Calculated properties

We ran harmonic transition-state theory on RPBE//rev-vdW-DF2 on the reaction of adsorbed BH3 with adsorbed F to give adsorbed BH2 and adsorbed HF on Ir(211) pre-covered with 12.8 F atoms per nm² (slab cell with a surface area of 1.09 nm²) (remark: the layer rearranges into a higher form than its reference, and a lower one may exist) and found that its log10 of the forward reaction rate per site in s⁻¹ at unit coverages and 200 °C is -6.3, its log10 of the forward reaction rate per site in s⁻¹ at unit coverages and 300 °C is -2.8 and its log10 of the forward reaction rate per site in s⁻¹ at unit coverages and 400 °C is -0.4. We ran harmonic transition-state theory on rev-vdW-DF2 on CH2CHCH* dissociation to C2H2* + CH2* on NiAl(100)-Al (remark: this method missed its lab check on barriers) and found that its log10(k_1/s⁻¹), forward step, T = 200 °C is 0.7, its log10(k_1/s⁻¹), forward step, T = 300 °C is 2.9, its log10(k_1/s⁻¹), forward step, T = 400 °C is 4.5 and its common logarithm of the rate constant of the back reaction in s⁻¹ per site, at 300 °C and unit coverages is -1.3. We ran harmonic transition-state theory on RPBE//rev-vdW-DF2 on Cl elimination from adsorbed SiCl4 to adsorbed SiCl3 on Si-terminated CoSi2(111) already carrying 9.0 Cl/nm² (slab cell with a surface area of 1.12 nm²) (remark: the surface itself rearranges; the barrier may be too high, as the path starts above the reactants' lowest state; the saddle has no imaginary mode on a rigid slab; the layer rearranges into a higher form than its reference, and a lower one may exist; may include a further rebuilding of the surface; the saddle is mainly another motion than the bond's breaking; may be too fast, as any rise to the separated fragments isn't counted; the reactant is unbound in this method, so this means little) and found that its log10(k_1/s⁻¹), forward step, T = 200 °C is -33.8, its log10(k_1/s⁻¹), forward step, T = 300 °C is -25.8 and its log10(k_1/s⁻¹), forward step, T = 400 °C is -20.2. When the reaction C2H2* → CHC* + H* on Al/Cu-terminated θ-CuAl2(101) is calculated with harmonic transition-state theory on RPBE//rev-vdW-DF2, the log10(k_1/s⁻¹), forward step, T = 200 °C is -4.5, the log10(k_1/s⁻¹), forward step, T = 300 °C is -1.3, the log10(k_1/s⁻¹), forward step, T = 400 °C is 0.9, the common logarithm of the rate constant of the back reaction in s⁻¹ per site, at 300 °C and unit coverages is 5.3 and the log₁₀ of the surface reaction probability per collision from the gas phase at 300 °C is -6.0. We ran harmonic transition-state theory on optB88-vdW//rev-vdW-DF2 on the reaction Ru(EtCp)2* → Ru(cyclo[C(CHCH3)CHCHCHCH])(EtCp)* + H* on Al-terminated RuAl(100) precovered with 4.3 C2H5 per nm² (slab cell with a surface area of 1.61 nm²) (remark: the same calculation in rev-vdW-DF2 missed its lab check on clean surfaces' barriers; may be too fast, as any rise to the separated fragments isn't counted) and found that its log10(k_1/s⁻¹), forward step, T = 200 °C is -4.9, its log10(k_1/s⁻¹), forward step, T = 300 °C is -1.9, its log10(k_1/s⁻¹), forward step, T = 400 °C is 0.3 and its decadic logarithm of the reactive sticking coefficient at 300 °C in the absence of blocking by the layer is -12.7. We ran harmonic transition-state theory on rev-vdW-DF2 on the reaction MoOCl3* + Si* → MoOCl2* + SiCl* on Mo(110) precovered with 10.7 Si per nm² (1.12 nm² cell) (remark: this method missed its lab check on clean surfaces' barriers; the surface itself rearranges; an adsorbed state may be short-lived; may be too fast, as any rise to the separated fragments isn't counted) and found that its log10 of the forward reaction rate per site in s⁻¹ at unit coverages and 200 °C is 9.1, its log10 of the forward reaction rate per site in s⁻¹ at unit coverages and 300 °C is 9.7 and its log10 of the forward reaction rate per site in s⁻¹ at unit coverages and 400 °C is 10.1. We ran harmonic transition-state theory on optB88-vdW//rev-vdW-DF2 on the elementary step SiF3CH3* → CH3* + SiF3* over (Ni,Si)-terminated NiSi(010) indexed with b < a < c (remark: the same calculation in rev-vdW-DF2 missed its lab check on barriers; only an estimate, as no saddle converged) and found that its log10(k_1/s⁻¹), forward step, T = 200 °C is 0.2, its log10(k_1/s⁻¹), forward step, T = 300 °C is 2.1, its log10(k_1/s⁻¹), forward step, T = 400 °C is 3.4, its common logarithm of the rate constant of the back reaction in s⁻¹ per site, at 300 °C and unit coverages is -2.2 and its log₁₀ of the surface reaction probability per collision from the gas phase at 300 °C is -10.5. When the reaction Ru(C2H5)Cp(CO)2* → Ru(C2H5)(CO)2* + (Cp)* on Ru(0001) precovered with 5.0 O per nm² (slab cell with a surface area of 1.59 nm²) is calculated with harmonic transition-state theory on optB88-vdW//rev-vdW-DF2 (remark: the same calculation in rev-vdW-DF2 missed its lab check on clean surfaces' barriers; the barrier may be too high, as the path starts above the reactants' lowest state; DFT didn't follow the whole path; may be too fast, as any rise to the separated fragments isn't counted), the log10(k_1/s⁻¹), forward step, T = 200 °C is 1.0, the log10(k_1/s⁻¹), forward step, T = 300 °C is 3.0, the log10(k_1/s⁻¹), forward step, T = 400 °C is 4.4 and the decadic logarithm of the reactive sticking coefficient at 300 °C in the absence of blocking by the layer is 0.0. When CHCCHCCO* → CHCCHC* + CO* on Rh(100) is calculated with harmonic transition-state theory on optB88-vdW//rev-vdW-DF2 (remark: the same calculation in rev-vdW-DF2 missed its lab check on barriers), the log10(k_1/s⁻¹), forward step, T = 200 °C is 7.0, the log10(k_1/s⁻¹), forward step, T = 300 °C is 8.1, the log10(k_1/s⁻¹), forward step, T = 400 °C is 8.8, the common logarithm of the rate constant of the back reaction in s⁻¹ per site, at 300 °C and unit coverages is 0.6 and the log₁₀ of the surface reaction probability per collision from the gas phase at 300 °C is 0.0. When OH* → H* + O* on tetragonal WSi2(112), Si termination, O precoverage 14.5 nm⁻² (slab cell with a surface area of 1.24 nm²) is calculated with harmonic transition-state theory on optB88-vdW//rev-vdW-DF2 (remark: the same calculation in rev-vdW-DF2 missed its lab check on clean surfaces' barriers; the surface itself rearranges; the layer rearranges into a higher form than its reference, and a lower one may exist; the layer has a lower arrangement that the search missed; the layer rearranges into a lower form than its reference; may include a further rebuilding of the surface), the log10(k_1/s⁻¹), forward step, T = 200 °C is -8.2, the log10(k_1/s⁻¹), forward step, T = 300 °C is -4.6 and the log10(k_1/s⁻¹), forward step, T = 400 °C is -2.1. When the reaction Ti(N(CH3)2)2Cl2* → Ti(CH3NCH2)(N(CH3)2)Cl2* + H* on Si/Ti-terminated C54-TiSi2(131) (axes a < b < c) is calculated with harmonic transition-state theory on optB88-vdW//rev-vdW-DF2 (remark: the same calculation in rev-vdW-DF2 missed its lab check on barriers; the barrier may be too low, as DFT didn't follow the whole path; it probably has a faster way to split), the log10(k_1/s⁻¹), forward step, T = 200 °C is 4.6, the log10(k_1/s⁻¹), forward step, T = 300 °C is 6.2, the log10(k_1/s⁻¹), forward step, T = 400 °C is 7.4, the common logarithm of the rate constant of the back reaction in s⁻¹ per site, at 300 °C and unit coverages is 4.4 and the log₁₀ of the surface reaction probability per collision from the gas phase at 300 °C is 0.0. We ran harmonic transition-state theory on RPBE//rev-vdW-DF2 on the reaction CH3NH2* → CH2NH2* + H* on Al-terminated D023-ZrAl3(110) and found that its log10(k_1/s⁻¹), forward step, T = 200 °C is -3.2, its log10(k_1/s⁻¹), forward step, T = 300 °C is -0.4, its log10(k_1/s⁻¹), forward step, T = 400 °C is 1.5, its common logarithm of the rate constant of the back reaction in s⁻¹ per site, at 300 °C and unit coverages is -0.5 and its log₁₀ of the surface reaction probability per collision from the gas phase at 300 °C is -11.8. We ran harmonic transition-state theory on RPBE//rev-vdW-DF2 on the reaction MoF5* + Si* → MoF4* + SiF* on Mo/Si-terminated tetragonal MoSi2(110) (remark: a much lower path may exist) and found that its log10 of the forward reaction rate per site in s⁻¹ at unit coverages and 200 °C is -0.9, its log10 of the forward reaction rate per site in s⁻¹ at unit coverages and 300 °C is 1.6, its log10 of the forward reaction rate per site in s⁻¹ at unit coverages and 400 °C is 3.3 and its common logarithm of the rate constant of the back reaction in s⁻¹ per site, at 300 °C and unit coverages is -6.8. We ran harmonic transition-state theory on optB88-vdW//rev-vdW-DF2 on the reaction ZrCpCl3* + SiI3* → ZrCpCl2* + SiClI3* on Si-terminated ZrSi2(021) (axes c < a < b) (remark: the same calculation in rev-vdW-DF2 missed its lab check on barriers; the saddle has no imaginary mode on a rigid slab; close to its periodic image, so may depend on the cell's size; a lower path, on which other bonds change too, may exist) and found that its log10 of the forward reaction rate per site in s⁻¹ at unit coverages and 200 °C is 0.9, its log10 of the forward reaction rate per site in s⁻¹ at unit coverages and 300 °C is 2.8, its log10 of the forward reaction rate per site in s⁻¹ at unit coverages and 400 °C is 4.1 and its common logarithm of the rate constant of the back reaction in s⁻¹ per site, at 300 °C and unit coverages is 7.9. When the reaction Hf(CH3)(NH3)Cp2* → Hf(CH3)(NH2)Cp2* + H* on Hf/N-terminated HfN(100) is calculated with harmonic transition-state theory on r²SCAN+rVV10//rev-vdW-DF2 (remark: the same calculation in rev-vdW-DF2 missed its lab check on barriers), the log10(k_1/s⁻¹), forward step, T = 200 °C is 6.7, the log10(k_1/s⁻¹), forward step, T = 300 °C is 7.9, the log10(k_1/s⁻¹), forward step, T = 400 °C is 8.7 and the common logarithm of the rate constant of the back reaction in s⁻¹ per site, at 300 °C and unit coverages is -14.7. We ran harmonic transition-state theory on RPBE//rev-vdW-DF2 on the formation of Rh(CH2CHCH)(CO)2* and H* from Rh(CH2CHCH2)(CO)2* on the Al/Rh-terminated RhAl(110) slab with Al preadsorbed at an areal density of 15.8 nm⁻² (slab cell with a surface area of 1.01 nm²) (remark: the surface itself rearranges; may be too fast, as any rise to the separated fragments isn't counted) and found that its log10(k_1/s⁻¹), forward step, T = 200 °C is -6.3, its log10(k_1/s⁻¹), forward step, T = 300 °C is -2.9, its log10(k_1/s⁻¹), forward step, T = 400 °C is -0.5 and its log₁₀ of the surface reaction probability per collision from the gas phase at 300 °C is -17.8.